Simulation summary

Q: What does RPBE ΔSCF on r2SCAN+rVV10 geometries give for a surface Ru atom (bonded to 9 Ru, and to Cl of the adsorbate; 1.2 Å below the adsorbate-free surface's top heavy atom; one of 3 alike) beside reacted WOCl4 (split into Cl3OW (on O and Ru) and Cl (on Ru)) on (2×2)-O/Ru(0001) (0.25 ML, hcp hollow) (areal coverage of 0.99 per square nanometer) (remark: its lab check passed, but had no case like this; other products may be lower)?
A: The core-level Ru 3d5/2 binding energy (from the Fermi level, calibrated to one measured line) is 279.69 eV and the core-level Ru 3d5/2 binding-energy shift (relative to the substrate's own line) is -0.31 eV.